{"compound": "ordered In0.5Al0.5P", "space_group": "#156", "method": "DFT-PBE", "hole effective mass (harmonic mean over directions) [mₑ]": 0.289}